* Zn on Hf's site near the interface of amorphous HfO2 on amorphous In3GaZn2O8, 0.1 Å into the amorphous In3GaZn2O8 from interface 1, at a site bonded to 6 O: HISS (remark: one site in one model; a metastable level in HSE06; the glass itself may hold the carrier; involves a charge at which the stack's own anions bond to each other; the same calculation in HSE06 missed its lab check) Et − Ev (0/-1), a-In₃GaZn₂O₈ 2.38 eV
* interstitial O near the interface of amorphous Al2O3 on amorphous In3GaZn2O8, 1.5 Å into the amorphous Al2O3 from interface 2, bonded to 2 O at charge +2, bonded to 2 Al + 1 Ga at charge -2: r²SCAN (remark: one site in one model; the glass itself may hold the carrier; the defect moves or rebonds away from this site; its depth differs with its charge; the same calculation in HSE06 missed its lab check) Et − Ev (0/-2), a-In₃GaZn₂O₈ 0.44 eV